CuMn2Zr3 (space group No. 65) was studied in r2SCAN, where its calculated band gap E_g equals 0.00 eV.

Within B1WC, NbCa2N3 (space group No. 15) ((010) biaxial strain, ε = -2%) is found to have a calculated band gap E_g of 3.26 eV.

B2 GaCo (space group No. 221) (ε_[001] = +3.6%, uniaxial) was studied in LDA, where its calculated band gap E_g equals 0.00 eV.

Within r2SCAN, SiGe (space group P-6m2) is found to have a calculated band gap E_g of 0.66 eV. In experiments on Si0.5Ge0.5 (alloy, amorphous), the optical gap is 1.43 eV (film, hydrogenated a-Si,Ge:H, about 50 at.% Ge, magnetron sputtered, Tauc plot).

MgCdSTe (space group No. 119) (at a pressure of 6 GPa) was studied in MS2, where its calculated band gap E_g equals 0.00 eV.

Within HSE06, Al4Cu2Ni (space group No. 65) is found to have a calculated band gap E_g of 0.00 eV.

CsAlTe2 (space group Immm) (at 2 GPa) was studied in HSE06, where its calculated band gap E_g equals 2.11 eV.

Ga2Pd4CdMg (space group No. 123) was studied in LDA (VWN), where its calculated band gap E_g equals 0.00 eV.

Within HSE06, SnGe2SeTe2 (space group No. 164) ((11-20) biaxial strain, ε_∥ = +3%, ε_⊥ = 0) is found to have a calculated band gap E_g of 0.20 eV.

Within HSE06, CoRhMnGe (space group No. 216) (ε_[111] = -1%, uniaxial) is found to have a calculated band gap E_g of 0.00 eV.

MgZn2F6 (space group P-31m) was studied in PBEsol, where its calculated band gap E_g equals 4.34 eV.

AgCuY2Se4 (space group No. 6) was studied in r2SCAN, where its calculated band gap E_g equals 1.61 eV.